PBE+D3(BJ) run on rhombohedral Sc2SeTe2 in R-3m, No. 166, 2D form, 1 layer finished: ionization energy = 5.10 eV